delta-MoN (space group P6_3mc, no. 186) by DFT (r2SCAN) → mass density 9.09 g/cm3, formation energy with respect to competing phases 32 meV/atom, energy of cohesion 5.71 eV per atom, density of states at the Fermi energy 0.35 per eV per atom [experiment: MoN (hexagonal): density = 9.2 g/cm³ (298 K)]
Cs12TiSn3Te12 (space group P1) by HSEsol → calculated minimum vertical gap between the valence and conduction bands 1.97 eV, calculated energy gap including spin-orbit interaction 1.86 eV, mass density 4.61 g/cm3, formation energy with respect to competing phases 9 meV/atom
triclinic TcTe7S4O27F (space group P1, no. 1) by r²SCAN+rVV10 → mass density 4.52 g/cm3, formation energy with respect to competing phases 40 meV/atom, energy of cohesion 4.15 eV per atom
triclinic Mo7Ba24PoO48 (space group P-1, no. 2) by r²SCANh → calculated energy gap including spin-orbit interaction 3.39 eV, mass density 6.07 g/cm3, formation energy with respect to competing phases 22 meV/atom
monoclinic TaCu3TeSeS2 (space group Cm, no. 8) by HSEsol → formation energy -0.64 eV per atom
tetragonal CdRb2O2 (space group I4/mmm, no. 139), neutral missing Cd atom (v_Cd), Cd-rich conditions by DFT (r2SCAN) → E_form 2.72 eV
tetragonal VScN (space group P4/nmm, no. 129), (001) slab by DFT (r2SCAN) → surface energy 1.61 J m⁻²
tetragonal Hf4Bi4Ba3K5O24 (space group P-42m, no. 111) by DFT (r2SCAN) → average volume per atom 14.5 Å3/atom
tetragonal Mo3Dy2O12 (space group P-42_1m, no. 113) by DFT (r2SCAN) → formation energy -2.73 eV per atom
monoclinic MoK3O5 (space group C2/c, no. 15) by r²SCAN+U → mass density 2.99 g/cm3, formation energy with respect to competing phases 92 meV/atom
monoclinic InH2F5 (space group P2_1/m, no. 11) by HSE06+D3 → net magnetic moment μ 0.00 μB per atom
SnVO4 (space group C2/c) by hybrid DFT (HSE06) → calculated VBM–CBM gap 3.62 eV